the gas-phase reaction AlMeCl2(OMe2) → AlMeCl2 + Me2O was studied in ωB97M-V//PBE0-D3(BJ) (remark: this method missed its lab check), where its reaction Gibbs free energy at 500 K and 1 bar equals 33 kJ mol⁻¹ and its reaction Gibbs free energy at 700 K and 1 bar equals 0.0 kJ mol⁻¹.